According to r²SCAN, W2Pt4Cu (space group I4/mmm, #139) has a mass per unit volume of 19.45 g/cc, a ΔE vs. competing phases of 22 meV per atom, an E_coh of 6.36 eV/atom and a total DOS at the Fermi energy of 0.46 per eV per atom.

At the r2SCAN+rVV10 level, gahnite (ZnAl2O4) shows a mass per unit volume of 4.65 g/cc, a ΔE vs. competing phases of -65 meV per atom and an E_coh of 5.89 eV/atom. In experiments on it, the density is 4.62 g/cm³ (gahnite, 298 K, specific gravity).

According to r2SCAN+rVV10, Ca7AgCu6O12Cl4 (space group Amm2, #38) has a mass per unit volume of 4.55 g/cc, a ΔE vs. competing phases of 43 meV per atom, an E_coh of 4.76 eV/atom and a total DOS at the Fermi energy of 0.12 per eV per atom.

According to r²SCAN, La3BN (space group Pnma, #62) has a mass per unit volume of 6.37 g/cc, a ΔE vs. competing phases of 197 meV per atom, an E_coh of 5.14 eV/atom and a total DOS at the Fermi energy of 0.48 per eV per atom.

According to r2SCAN+rVV10, AcAl3Te6 (space group P4/ncc) has a mass per unit volume of 5.19 g/cc, a ΔE vs. competing phases of -4 meV per atom and an E_coh of 3.89 eV/atom.

At the r²SCAN level, rock salt CeN shows a mass per unit volume of 7.81 g/cc, a ΔE vs. competing phases of -163 meV per atom, an E_coh of 6.08 eV/atom and a total DOS at the Fermi energy of 0.88 per eV per atom. In the lab, it shows a density of 7.89 g/cm³ and a cohesive energy of 293 kcal/mol (six-coordinate structure).

According to r²SCAN, HfSiO4 (space group P21/c, #14) has a mass per unit volume of 7.30 g/cc, a ΔE vs. competing phases of 194 meV per atom and an E_coh of 6.99 eV/atom. Experiment gives HfSiO4 (hafnon, zircon type, I41/amd) a density of 7 g/cm³.

At the r²SCAN level, Ni2Th7O12 (space group P-3m1, #164) shows a mass per unit volume of 10.02 g/cc, a ΔE vs. competing phases of 59 meV per atom and an E_coh of 7.64 eV/atom.